Simulation summary

Task: estimate the r²SCAN+rVV10 result for an O atom (bonded to C, and to Hf of the surface; O-C 1.17 Å, O-surface Hf 2.52 Å; one of 2 alike) of intact adsorbed Mo(CO)6 on hydroxylated (-111) surface of monoclinic HfO2 with 2.3 terminal and 2.3 bridging OH groups per nm² (surface concentration Γ = 0.76 nm⁻²) (remark: a bond of the surface opens).
Answer: perpendicular height above the outermost heavy atom of the adsorbate-free substrate 0.7 Å